Simulation summary

bare Mo(110), intact adsorbed AlH3(NMe3), coverage 0.89 per nm² / r2SCAN on r2SCAN+rVV10 geometries (remark: at best metastable, as a reacted form is lower) / work function (WF) of the surface with the adsorbed species: 2.73 eV
bare TiN(100), reacted SOCl2 (split into OS (on Ti) and 2 × Cl (on Ti)), coverage 0.86 per nm² / r2SCAN on r2SCAN+rVV10 geometries (remark: other products may be lower) / work function (WF) of the surface with the adsorbed species: 4.91 eV